Calculated properties

According to DFT-r2SCAN, rhombohedral ordered Cd₀.₅Zn₀.₅Te [R3m, #160] has a lowest q = 0 optical phonon frequency ν_opt (minus sign if imaginary) of 35.27 cm-1.
According to OFR2, trigonal SrPb₂Te₃ [P3̄m1, #164] has a ΔEf of -0.9 eV atom⁻¹.
At the PBEsol+DMFT level, tetragonal BaYMn₄P₄ [P4/mmm, #123] (at a pressure of 6 GPa) shows a largest screened d-shell local moment in the paramagnetic phase of 1.101 μ_B, a maximum equal-time d-shell moment of 2.162 μ_B and an effective mass enhancement of 2.507.
At the DFT-PBEsol level, rhombohedral CaReF₆ [R3̄, #148] shows a strong-absorption onset (α = 10 μm⁻¹) of 5.685 eV, an optical reflectance for 589 nm light of 4.208 %, a refractive index n (λ = 589 nm) of 1.516, an extinction coefficient k at 589 nm of 0.000 and an extinction coefficient k at 193 nm of 0.931.
According to DFT-r2SCAN, tetragonal HfZr₂Mg₃ [I4/mmm, #139] ((110) in-plane biaxial strain of -3%, no out-of-plane cell relaxation) has a theoretical energy band gap of 0.0 eV.
At the TASK level, monoclinic MgIn₂Se₂Te₂ [C2, #5] shows a conduction-band effective mass of 0.29 m_0.
According to DFT-r2SCAN, tetragonal CaWMnP₂ [I4̄m2, #119] (+2% [100] uniaxial strain) (remark: doubtful) has a ΔE vs. the undeformed cell of 1.360 meV atom⁻¹ and a stress along the uniaxial loading direction (positive for tension) of 1.126 GPa.
At the DFT-PBEsol level, BaFeCoO6 [P312] (at 1.5 GPa) shows an elastic modulus C44 of 37.93 GPa, a largest local magnetic moment (spin contribution) of 1.998 μ_B, a Poisson's ratio (Voigt–Reuss–Hill average) of 0.336, a polycrystalline longitudinal sound velocity of 5.773 km/s, a transverse elastic wave velocity in the polycrystal of 2.868 km/s and a Debye temperature from elastic constants of 408.4 K.
At the GW (G0W0@PBE) level, trigonal Cu₂GaScO₄ [P3̄m1, #164] shows a theoretical energy band gap of 2.2 eV.
According to DFT-PBEsol, rhombohedral Co₂NiAl₅ [R3̄m, #166] (at a pressure of 3 GPa) has a theoretical energy band gap of 0.0 eV.
At the DFT-r2SCAN level, Mg2Cd2ZnTe5 [Cm] shows a conduction-band effective mass of 0.15 m_0.
According to DFT-HSE06, cubic Cr₄AgCdSe₈ [F4̄3m, #216] has a density of states within about 0.4 eV of the Fermi energy of 0.233 states/eV per atom, a spin polarization near the Fermi level of 39.83 % and a largest local magnetic moment (spin contribution) of 3.166 μ_B.